{"formula": "clean C54-TiSi2(001)", "case": "intact adsorbed NH2, adsorbate coverage of 0.64 per nm²", "xc": "r2SCAN on r2SCAN+rVV10 geometries", "remark": "the thin slab distorts; the surface is metastable, as it has a lower form", "WF after adsorption [eV]": 3.53}
{"formula": "InGaZnO4 (amorphous, quench rate = 270 K/ps)", "case": "In atom (bonded to 5 O and 1 H; to 6 O without the defect; 2.04 Å from the defect) at an O vacancy holding one H (charge +1; as H on metal; the missing O was bonded to 2 In and 2 Zn; nearest metals Zn at 1.7 Å, Zn at 2.0 Å, In at 2.1 Å, In at 3.0 Å and In at 3.5 Å)", "xc": "r²SCAN", "remark": "not checked against measurements; a learned potential made the glass; without the cell's charged background, about 0.2 eV higher per unit of positive charge; with the core hole its sign may differ", "In 1s XPS binding energy shift (initial-state approximation) referenced to the mean of all In sites in the defect-free film [eV]": 0.09, "initial-state indium 1s core-electron binding energy minus that of the same atom without the defect [eV]": 0.46}
{"formula": "GaF3(01-12) at its sixfold site", "case": "reaction Ga* + F* + Hhfac(g) → Ga(hfac)* + HF(g) at a top Ga atom (originally bonded to 6 F), 2.01 nm² cell", "xc": "ωB97M-V//r2SCAN+rVV10", "remark": "not checked against measurements", "reaction energy of ligand uptake [eV]": -1.04}
{"formula": "amorphous Si3N4 film surface with NH2 and NH site densities of 4.3 and 4.3 nm⁻², respectively", "case": "reaction N-H* + MoCl5 → N-MoCl4* + HCl at a full inhibitor layer of pivalic acid (bound by tBuCOOH + NH2* → C5H9O2* + NH3; 3.4 per nm²), less one molecule per cell,, supercell area of 1.16 nm²", "xc": "optB88-vdW//r2SCAN+rVV10", "remark": "not checked against measurements; from a constrained structure, not a true saddle; its edge-sharing tetrahedra may be unusually reactive; one patch of a glass that a learned potential made; the slab has a lower form; the true top may be higher", "TS energy relative to separated reactants [eV]": -0.91, "activation barrier relative to the adsorbed state [eV]": 0.39, "ΔE‡ shift of the TS level by the inhibitor (inhibited − uninhibited, best site on each) [eV]": 0.11}